DFT results

Task: estimate the PET-MAD, anharmonic (SCPH), on a structure that the potential relaxed and DFT didn't result for SnAl2Sb2 (Pnma, #62) (temperature: 300).
Answer: static frequency of the softest supercell mode at room temperature from SCPH with an MLIP 14 cm⁻¹, static frequency of the softest cell-doubling mode at room temperature (SCPH, machine-learned potential) 14 cm⁻¹, lattice anharmonicity σ for thermal plus zero-point displacements at room temperature by SCPH with a machine-learning force field 0.19, vibrational free energy at room temperature from SCPH with a machine-learned potential -25.4 meV per atom and lowest temperature of dynamical stability from SCPH with an MLIP 0.0 K